Computed values

Task: estimate the HSE06 on r2SCAN geometries result for a Ga atom (bonded to 4 O; 2.24 Å from the defect) at an O vacancy holding one H (charge +1; as H on metal; the missing O was bonded to 3 In and 1 Ga; nearest metals In at 2.1 Å, In at 2.2 Å, Ga at 2.3 Å, In at 2.3 Å and Ga at 3.3 Å) in amorphous InGaZnO4 (remark: such values missed their lab check; a learned potential made the glass).
Answer: nuclear quadrupole coupling constant C_Q of ⁷¹Ga -24.4 MHz